First-principles data

We ran r²SCAN molecular dynamics on the recoil ejection of S from the surface of initially adsorbate-free Cu(111) slab with S added at an areal density of 6.1 nm⁻² (kick along the outward normal to the S atom, which has 3 S-Cu bonds to the surface and is outermost, 0.66 nm² cell at 0 K) (remark: not checked against measurements) and found that its estimated kinetic energy remaining in the outward motion of S once free of the surface, given a recoil of 4.769 eV is 0.09 eV and its estimated kinetic energy remaining in the outward motion of S once free of the surface, given a recoil of 6.345 eV is 1.83 eV.